Relaxed structures from a DFT study of a Ge dangling bond (backed by two Ge and one O) near the interface of HfO2 on Ge(001)

They can include metastable forms and reference structures, such as a clean host or a free molecule. Learned potentials proposed many of the starting structures, and made any amorphous part.

A reaction's end (Ge88H4Hf37O86), relaxed in r2SCAN:
215
Lattice="11.3521 0 0 0 11.3521 0 -0.0988 -0.4446 27.7928" pbc="T T T"
Ge 8.682 0.113 0.542
Ge 0.443 2.494 0.505
Ge 8.21 5.55 0.525
Ge 5.902 7.988 0.496
Ge 2.711 0.051 0.602
Ge 5.132 3.24 0.671
Ge 3.328 5.026 0.737
H 0.515 8.938 1.227
Ge 9.963 7.056 1.527
Ge 7.119 9.853 1.682
Ge 4.237 1.372 1.947
Ge 10.091 1.412 1.991
Ge 1.515 4.083 2.027
Ge 6.981 4.099 2.005
Ge 4.273 6.918 1.972
Ge 1.434 9.904 2.028
Ge 11.283 5.608 3.134
Ge 8.578 8.418 3.125
Ge 5.7 11.215 3.211
Ge 8.542 2.759 3.338
Ge 2.864 8.416 3.329
Ge 2.839 2.663 3.489
Ge 5.712 5.597 3.456
Ge 0.013 11.265 3.453
Ge 1.383 6.956 4.65
Ge 7.121 1.263 4.683
Ge 9.956 4.223 4.718
Ge 7.174 7.077 4.717
Ge 4.3 9.843 4.727
Ge 9.899 9.786 4.719
Ge 4.275 4.142 4.81
Ge 1.429 1.291 4.89
Ge 5.723 2.696 6.142
Ge 2.808 5.576 6.127
Ge 0.001 8.377 6.109
Ge 8.507 11.224 6.138
Ge -0.01 2.774 6.189
Ge 8.543 5.632 6.152
Ge 5.717 8.437 6.155
Ge 2.884 11.216 6.217
Ge 7.12 4.16 7.541
Ge 4.238 7 7.534
Ge 4.312 1.313 7.604
Ge 9.911 1.314 7.566
Ge 1.438 4.182 7.597
Ge 9.961 7.01 7.604
Ge 1.414 9.779 7.558
Ge 7.118 9.842 7.601
Ge 5.655 5.563 8.94
Ge -0.005 -0.131 8.954
Ge 5.713 -0.108 9.025
Ge 2.875 2.752 8.992
Ge 8.528 2.767 8.989
Ge 0.019 5.586 9.014
Ge 2.816 8.38 8.994
Ge 8.554 8.451 9.022
Ge 1.421 1.298 10.332
Ge 7.083 6.992 10.331
Ge 7.129 1.343 10.415
Ge 9.985 4.148 10.424
Ge 4.261 4.189 10.448
Ge 4.241 9.811 10.375
Ge 1.385 7.01 10.473
Ge 9.972 9.861 10.493
Ge 8.548 5.643 11.744
Ge 2.818 -0.103 11.752
Ge 0.048 2.661 11.814
Ge 5.703 2.74 11.829
Ge 5.64 8.361 11.757
Ge 8.592 0.01 11.879
Ge 2.759 5.553 11.876
Ge 0.021 8.441 11.973
Ge 7.308 4.068 13.142
Ge 7.061 9.893 13.063
Ge 4.176 1.346 13.173
Ge 4.204 6.959 13.24
Ge 1.339 4.123 13.303
Ge 9.91 6.976 13.349
Ge 1.498 9.907 13.339
Ge 10.056 1.33 13.419
Ge 5.913 5.619 14.293
Ge 5.517 -0.202 14.44
Ge 10.835 5.078 14.546
Ge 8.201 8.345 14.532
Ge 9.143 3.273 14.626
Ge 3.192 8.717 14.64
Ge 2.633 2.529 14.682
O 6.767 7.211 14.693
Ge 0.273 0.063 14.895
O 4.388 9.985 15.247
O 1.486 1.324 15.526
H 6.324 0.459 15.575
O 5.861 5.183 16.013
H 11.284 5.339 15.971
O 3.506 2.841 16.151
O 2.573 8.457 16.241
O 7.984 8.803 16.242
O 8.739 3.001 16.345
O 10.881 10.782 16.328
O 2.997 5.636 16.391
O 8.457 5.933 16.666
Hf 6.556 7.108 16.839
O -0.01 7.914 17.026
O 4.937 8.053 17.203
O 4.294 0.534 17.331
Hf 1.813 6.907 17.446
O 8.047 0.504 17.478
O 5.764 3.023 17.508
Hf 7.481 4.177 17.46
Hf 3.958 4.393 17.575
Hf 3.996 9.8 17.572
O 2.057 10.646 17.554
Hf 2.397 1.317 17.694
O 0.238 5.651 17.934
Hf 6.171 1.093 17.952
Hf 0.221 9.716 18.039
O 2.168 3.333 18.134
Hf 8.142 9.82 18.131
Hf 9.807 6.724 18.186
O 6.078 10.273 18.183
O 5.805 5.613 18.361
Hf 9.704 1.565 18.482
O 7.577 7.707 18.511
O 0.473 1.203 18.562
O 9.83 8.622 18.846
O 9.829 10.906 18.816
O 2.764 5.676 18.929
O 1.84 8.334 18.913
O 8.024 2.72 18.984
O 10.451 3.479 18.973
O 8.304 5.258 18.958
Hf 0.884 4.294 19.316
O 3.93 9.889 19.591
O 2.858 1.13 19.749
O 5.735 0.967 19.857
O 4.223 3.765 19.876
Hf 6.749 6.45 19.912
O 0.533 10.216 20.08
O 7.732 10.159 20.107
O 10.226 6.129 20.184
Hf 9.054 4.034 20.455
O 5.914 8.16 20.496
Hf 0.972 0.869 20.629
O 10.066 1.373 20.587
Hf 5.738 10.24 20.587
O 1.244 2.883 20.844
Hf 2.392 9.107 20.766
Hf 4.406 2.081 20.892
Hf 3.388 5.432 20.882
Hf 9.567 10.406 20.925
O 1.227 5.455 21.068
O 7.836 5.463 21.314
O 3.32 7.363 21.342
O 5.353 5.794 21.482
O 10.443 3.905 21.921
Hf 10.965 6.74 21.945
O 9.525 8.592 21.907
O 8.041 3.035 22.041
O 1.983 10.86 21.998
O 4.137 9.559 22.053
O 5.402 0.34 22.216
O 0.877 8.321 22.168
O 8.323 0.165 22.275
O 10.853 -0.111 22.384
Hf 5.14 7.784 22.404
O 3.205 1.77 22.49
O 5.325 3.183 22.472
O 3.039 4.423 22.59
Hf 9.658 1.859 22.725
Hf 1.019 3.875 22.653
Hf 6.759 4.527 22.721
O 6.714 9.262 22.667
Hf 3.628 -0.11 23.3
O 9.493 6.43 23.333
O 0.324 2.08 23.445
O 6.752 6.74 23.386
Hf 0.57 9.907 23.459
O 0.555 5.673 23.602
Hf 8.349 8.219 23.61
Hf 6.836 -0.113 23.694
Hf 3.902 3.184 24.002
O 4.564 7.479 24.328
O 2.397 9.901 24.335
O 9.518 3.399 24.445
O 9.038 0.988 24.533
O 10.308 9.057 24.461
O 4.985 10.41 24.612
O 6.518 1.711 24.684
O 1.921 3.688 24.695
O 7.364 4.575 24.683
O 7.913 9.881 24.838
O 3.129 1.385 24.929
O 4.85 4.74 24.871
Hf 9.338 5.353 25.026
O 0.209 -0.076 25.112
Hf 1.158 1.724 25.278
Hf 6.061 6.322 25.309
Hf 1.538 5.72 25.436
O 8.154 6.998 25.465
Hf 3.725 8.936 25.544
Hf 8.089 2.476 25.601
Hf 9.639 10.672 25.551
O 2.175 7.518 25.688
O 11.001 6.025 26.209
O 5.235 7.83 26.645
O -0.051 2.589 26.676
O 8.626 4.184 26.883
O 8.34 0.82 26.96
H 5.476 2.418 27.035
O 2.481 4.995 27.019
Ge 10.951 7.728 27.074
O 3.397 9.953 27.231
O 9.674 9.932 27.42
O 1.561 0.855 27.573
O 6.703 6.074 27.599

A reaction's end (Ge88H4Hf37O86), relaxed in r2SCAN:
215
Lattice="11.3521 0 0 0 11.3521 0 -0.0988 -0.4446 27.7928" pbc="T T T"
Ge 0.446 2.467 0.498
Ge 8.137 5.467 0.544
Ge 5.898 7.967 0.498
Ge 8.778 0.066 0.587
Ge 2.689 0.006 0.653
Ge 5.12 3.212 0.663
Ge 3.351 5.03 0.675
H 10.539 7.705 0.743
Ge 7.145 9.82 1.67
Ge 9.763 6.836 1.848
Ge 1.244 9.772 1.843
Ge 4.236 1.349 1.948
Ge 10.128 1.415 2.032
Ge 1.538 4.079 1.98
Ge 4.258 6.905 1.967
Ge 6.933 4.053 2.058
Ge 0.006 5.535 3.238
Ge 2.792 8.434 3.226
Ge 5.718 11.208 3.2
Ge 8.514 8.447 3.251
Ge 8.538 2.734 3.359
Ge 0.059 11.221 3.419
Ge 2.843 2.66 3.476
Ge 5.679 5.592 3.477
Ge 7.119 1.243 4.702
Ge 1.416 6.982 4.672
Ge 4.266 9.82 4.671
Ge 4.256 4.129 4.826
Ge 9.943 4.186 4.758
Ge 7.129 7.049 4.773
Ge 9.929 9.813 4.751
Ge 1.43 1.276 4.874
Ge 5.716 2.686 6.149
Ge 2.81 5.576 6.148
Ge 0.003 8.373 6.128
Ge -0.007 2.744 6.202
Ge 8.537 5.619 6.18
Ge 5.671 8.437 6.161
Ge 2.891 11.209 6.197
Ge 8.51 11.222 6.164
Ge 4.306 1.3 7.606
Ge 9.91 1.307 7.591
Ge 7.11 4.144 7.556
Ge 1.428 4.176 7.603
Ge 4.23 6.995 7.56
Ge 9.958 7.005 7.618
Ge 1.422 9.782 7.56
Ge 7.101 9.833 7.6
Ge -0.002 -0.139 8.965
Ge 5.708 -0.112 9.032
Ge 2.87 2.745 8.992
Ge 8.524 2.762 9.005
Ge 0.012 5.578 9.026
Ge 5.653 5.556 8.954
Ge 2.808 8.378 9.007
Ge 8.542 8.445 9.025
Ge 1.418 1.298 10.339
Ge 7.081 6.985 10.342
Ge 7.124 1.337 10.425
Ge 9.976 4.146 10.438
Ge 4.239 9.806 10.382
Ge 4.254 4.182 10.453
Ge 1.377 7.007 10.481
Ge 9.966 9.854 10.496
Ge 2.814 -0.105 11.754
Ge 0.043 2.66 11.821
Ge 5.699 2.737 11.836
Ge 8.543 5.641 11.759
Ge 5.637 8.357 11.761
Ge 8.59 0.005 11.884
Ge 2.752 5.549 11.879
Ge 0.011 8.437 11.981
Ge 7.06 9.887 13.066
Ge 4.171 1.343 13.173
Ge 7.298 4.068 13.155
Ge 4.197 6.956 13.239
Ge 1.332 4.124 13.307
Ge 1.49 9.909 13.339
Ge 10.05 1.329 13.423
Ge 9.904 6.975 13.364
Ge 5.901 5.621 14.302
Ge 5.516 -0.202 14.437
Ge 8.193 8.342 14.543
Ge 9.136 3.271 14.634
Ge 10.829 5.075 14.557
Ge 3.188 8.718 14.63
Ge 2.63 2.531 14.675
O 6.76 7.209 14.7
Ge 0.27 0.068 14.899
O 4.389 9.98 15.237
O 1.481 1.332 15.52
H 6.328 0.455 15.569
O 5.834 5.188 16.019
H 11.278 5.331 15.983
O 3.524 2.848 16.124
O 2.566 8.463 16.227
O 7.977 8.803 16.247
O 8.735 2.996 16.349
O 10.871 10.791 16.328
O 2.979 5.638 16.357
O 8.444 5.925 16.669
Hf 6.549 7.11 16.854
O -0.015 7.916 17.016
O 4.923 8.049 17.201
O 4.29 0.533 17.317
Hf 1.806 6.909 17.429
O 8.046 0.503 17.475
O 5.763 3.021 17.497
Hf 7.475 4.175 17.471
Hf 3.959 4.405 17.546
O 2.05 10.652 17.535
Hf 3.985 9.801 17.562
Hf 2.394 1.317 17.699
Hf 6.167 1.091 17.942
O 0.23 5.656 17.93
Hf 0.218 9.718 18.035
O 2.17 3.339 18.101
Hf 8.141 9.825 18.139
Hf 9.799 6.726 18.191
O 6.075 10.27 18.175
O 5.807 5.616 18.363
Hf 9.699 1.571 18.482
O 7.573 7.708 18.519
O 0.467 1.221 18.559
O 9.827 8.63 18.83
O 9.827 10.914 18.828
O 2.775 5.684 18.892
O 1.845 8.34 18.894
O 8.012 2.72 18.986
O 10.432 3.491 18.966
O 8.291 5.26 18.968
Hf 0.879 4.277 19.292
O 3.928 9.898 19.578
O 2.854 1.133 19.738
O 5.726 0.969 19.845
O 4.22 3.769 19.849
Hf 6.748 6.444 19.929
O 0.553 10.228 20.059
O 7.723 10.179 20.113
O 10.201 6.154 20.181
Hf 9.039 4.037 20.464
O 5.922 8.165 20.502
Hf 0.969 0.876 20.64
O 10.055 1.392 20.587
Hf 5.726 10.242 20.578
O 1.236 2.891 20.829
Hf 3.382 5.445 20.845
Hf 2.393 9.115 20.751
Hf 4.405 2.093 20.875
Hf 9.555 10.419 20.94
O 1.222 5.465 21.015
O 7.819 5.447 21.337
O 3.319 7.37 21.331
O 5.341 5.794 21.477
O 10.439 3.931 21.909
Hf 10.965 6.772 21.932
O 9.523 8.601 21.893
O 4.147 9.562 22.043
O 1.996 10.864 21.986
O 8.045 3.033 22.064
O 0.881 8.347 22.14
O 5.41 0.338 22.205
O 8.344 0.161 22.315
O 10.882 -0.097 22.357
Hf 5.138 7.778 22.403
O 3.208 1.765 22.47
O 5.33 3.162 22.458
O 3.031 4.406 22.528
Hf 1.007 3.92 22.633
Hf 9.672 1.875 22.708
O 6.723 9.247 22.691
Hf 6.745 4.516 22.766
Hf 3.634 -0.105 23.293
O 0.343 2.088 23.4
O 9.527 6.469 23.354
O 6.757 6.725 23.373
Hf 0.588 9.916 23.445
O 0.63 5.75 23.538
Hf 8.361 8.235 23.622
Hf 6.803 -0.13 23.705
Hf 3.868 3.211 23.959
O 4.581 7.505 24.335
O 2.417 9.902 24.322
O 9.572 3.455 24.441
O 10.309 9.105 24.424
O 9.174 1.041 24.552
O 4.995 10.444 24.611
O 6.625 1.689 24.699
O 1.886 3.722 24.665
O 7.394 4.552 24.732
O 4.912 4.746 24.731
O 3.117 1.416 24.913
O 7.935 9.913 24.858
O 0.252 -0.08 25.108
Hf 9.39 5.422 25.068
Hf 1.147 1.759 25.236
Hf 6.082 6.332 25.289
Hf 1.463 5.77 25.453
O 8.118 7.026 25.458
Hf 9.663 10.716 25.524
Hf 8.177 2.527 25.575
Hf 3.699 8.921 25.564
O 2.172 7.574 25.738
O 11.013 5.825 26.181
O -0.092 2.519 26.674
O 5.244 7.818 26.653
O 8.461 0.666 26.945
O 2.607 4.979 26.922
H 5.526 2.397 27.047
O 8.635 4.126 26.95
O 3.416 9.961 27.254
Ge -0.07 8.516 27.466
O 9.897 9.877 27.466
O 1.578 0.845 27.611
O 6.712 6.054 27.613

A reaction's end (Ge88H4Hf37O86), relaxed in HSE06:
215
Lattice="11.3521 0 0 0 11.3521 0 -0.0988 -0.4446 27.7928" pbc="T T T"
Ge 0.456 2.453 0.513
Ge 5.9 7.967 0.501
Ge 8.793 0.045 0.586
Ge 8.134 5.468 0.55
Ge 2.694 -0.003 0.662
Ge 5.105 3.212 0.675
Ge 3.34 5.032 0.685
H 10.556 7.683 0.78
Ge 7.15 9.813 1.676
Ge 1.249 9.763 1.847
Ge 9.763 6.823 1.863
Ge 4.236 1.342 1.957
Ge 10.131 1.402 2.039
Ge 1.538 4.069 1.994
Ge 4.264 6.901 1.974
Ge 6.931 4.048 2.058
Ge 0.004 5.522 3.248
Ge 2.793 8.425 3.231
Ge 5.723 11.203 3.203
Ge 8.514 8.438 3.258
Ge 8.537 2.726 3.356
Ge 0.064 11.21 3.425
Ge 2.845 2.65 3.486
Ge 5.681 5.584 3.481
Ge 7.122 1.238 4.703
Ge 1.417 6.973 4.673
Ge 4.268 9.814 4.67
Ge 4.259 4.122 4.83
Ge 9.94 4.175 4.762
Ge 7.129 7.042 4.777
Ge 9.93 9.805 4.753
Ge 1.43 1.268 4.881
Ge 5.719 2.678 6.149
Ge 2.811 5.569 6.148
Ge 0.004 8.364 6.128
Ge -0.009 2.736 6.205
Ge 8.538 5.611 6.183
Ge 5.67 8.432 6.161
Ge 2.896 11.201 6.199
Ge 8.512 11.218 6.163
Ge 4.308 1.295 7.607
Ge 9.909 1.301 7.592
Ge 7.11 4.138 7.556
Ge 1.428 4.17 7.6
Ge 4.228 6.991 7.559
Ge 9.96 6.999 7.618
Ge 1.423 9.774 7.56
Ge 7.101 9.831 7.596
Ge 5.652 5.553 8.948
Ge 5.709 -0.118 9.031
Ge 2.869 2.741 8.988
Ge 8.525 2.759 9.005
Ge 0.017 5.573 9.024
Ge 2.809 8.373 9.008
Ge 8.543 8.445 9.018
Ge -0.001 11.207 8.961
Ge 1.417 1.292 10.334
Ge 7.079 6.987 10.328
Ge 7.124 1.332 10.422
Ge 9.98 4.143 10.434
Ge 4.249 4.181 10.445
Ge 4.239 9.804 10.382
Ge 1.379 7.002 10.482
Ge 9.966 9.851 10.491
Ge 8.548 5.65 11.739
Ge 2.813 -0.108 11.752
Ge 0.042 2.653 11.816
Ge 5.691 2.735 11.821
Ge 5.639 8.353 11.757
Ge 8.592 0.004 11.879
Ge 2.756 5.546 11.882
Ge 0.012 8.436 11.974
Ge 7.292 4.076 13.113
Ge 7.061 9.886 13.058
Ge 4.168 1.347 13.167
Ge 4.204 6.956 13.241
Ge 1.331 4.116 13.301
Ge 1.486 9.906 13.335
Ge 10.049 1.327 13.42
Ge 9.901 6.98 13.351
Ge 5.92 5.628 14.294
Ge 5.511 -0.204 14.424
Ge 10.815 5.067 14.534
Ge 8.197 8.348 14.54
Ge 9.108 3.276 14.595
Ge 3.186 8.715 14.63
Ge 2.62 2.522 14.677
O 6.777 7.209 14.688
Ge 0.268 0.062 14.898
O 4.373 9.991 15.213
O 1.476 1.323 15.506
H 6.329 0.448 15.554
O 5.867 5.189 16.003
H 11.262 5.32 15.962
O 3.498 2.84 16.131
O 2.578 8.452 16.227
O 7.985 8.81 16.239
O 8.664 3.021 16.29
O 10.885 10.765 16.32
O 2.989 5.631 16.37
O 8.454 5.941 16.674
Hf 6.562 7.115 16.843
O 0.002 7.898 17.009
O 4.95 8.079 17.163
O 4.295 0.538 17.319
Hf 1.806 6.901 17.428
O 8.055 0.506 17.498
O 5.751 3.027 17.504
Hf 7.46 4.184 17.463
Hf 3.997 9.811 17.546
O 2.057 10.65 17.529
Hf 3.946 4.391 17.559
Hf 2.392 1.311 17.701
Hf 6.172 1.099 17.949
O 0.231 5.641 17.925
Hf 0.225 9.702 18.035
O 2.17 3.33 18.113
Hf 8.147 9.823 18.149
Hf 9.806 6.713 18.177
O 6.076 10.288 18.188
O 5.808 5.629 18.348
Hf 9.698 1.561 18.522
O 7.56 7.721 18.517
O 0.463 1.224 18.563
O 9.824 8.623 18.781
O 2.765 5.674 18.899
O 1.834 8.327 18.894
O 9.828 10.903 18.86
O 8.01 2.734 18.975
O 10.425 3.488 18.972
O 8.285 5.271 18.963
Hf 0.875 4.271 19.296
O 3.925 9.882 19.561
O 2.852 1.134 19.74
O 5.716 0.979 19.846
O 4.217 3.777 19.857
Hf 6.743 6.454 19.92
O 0.587 10.231 20.046
O 7.716 10.188 20.12
O 10.201 6.154 20.183
Hf 9.033 4.057 20.461
O 5.928 8.172 20.514
Hf 0.972 0.869 20.638
O 10.04 1.393 20.599
Hf 5.712 10.248 20.56
Hf 2.393 9.117 20.742
O 1.228 2.887 20.834
Hf 3.377 5.452 20.848
Hf 4.401 2.101 20.88
O 1.217 5.459 21.017
Hf 9.528 10.45 20.974
O 7.806 5.457 21.329
O 3.318 7.374 21.34
O 5.337 5.805 21.471
O 10.434 3.931 21.908
Hf 10.964 6.778 21.933
O 9.525 8.622 21.904
O 4.151 9.57 22.027
O 1.998 10.862 21.987
O 8.046 3.056 22.063
O 0.878 8.353 22.133
O 5.407 0.337 22.204
O 8.348 0.182 22.343
O 10.896 -0.083 22.351
Hf 5.138 7.785 22.403
O 3.211 1.765 22.472
O 5.328 3.166 22.462
O 3.026 4.402 22.522
Hf 1.002 3.929 22.63
Hf 9.67 1.903 22.721
O 6.726 9.247 22.712
Hf 6.738 4.53 22.766
Hf 3.631 -0.107 23.288
O 0.338 2.108 23.408
O 9.529 6.484 23.358
O 6.75 6.727 23.371
Hf 0.591 9.921 23.439
O 0.63 5.758 23.536
Hf 8.365 8.245 23.631
Hf 6.784 -0.141 23.713
Hf 3.861 3.219 23.953
O 4.588 7.517 24.34
O 2.422 9.893 24.313
O 9.563 3.474 24.443
O 10.315 9.12 24.427
O 9.224 1.068 24.575
O 4.987 10.453 24.611
O 6.658 1.675 24.715
O 1.886 3.734 24.665
O 7.39 4.568 24.732
O 4.912 4.752 24.718
O 3.11 1.429 24.908
O 7.949 9.933 24.858
O 0.27 -0.08 25.105
Hf 9.377 5.434 25.07
Hf 1.143 1.768 25.234
Hf 6.081 6.337 25.285
Hf 1.458 5.773 25.459
O 8.108 7.04 25.451
Hf 9.675 10.727 25.527
Hf 8.194 2.525 25.587
Hf 3.692 8.917 25.571
O 2.17 7.574 25.747
O 11.004 5.841 26.171
O -0.076 2.507 26.693
O 5.241 7.814 26.663
O 2.585 4.987 26.94
O 8.472 0.652 26.956
O 8.631 4.139 26.953
H 5.501 2.392 27.056
O 3.411 9.961 27.256
Ge -0.061 8.503 27.459
O 9.909 9.868 27.462
O 1.578 0.831 27.641
O 6.728 6.07 27.628
